Computed values

formula  case  functional  remark  forward energy barrier [eV]  energy of reaction (final minus initial state) [eV]
an O vacancy near the interface of SiO2 on 4H-SiC(11-20)  0.0 Å into the amorphous SiO2 from interface 1, total charge 0, reaction: Si-Si + H2 → Si-H + H-Si  DFT (r2SCAN)  one path at one site in one model; may include a change elsewhere in the stack; the reactants have a lower arrangement; not checked against measurements  1.80  0.00